Compound  Symmetry  Theory  ΔHf [eV per atom]
trigonal MoWO6  P3  r²SCAN+U  -2.04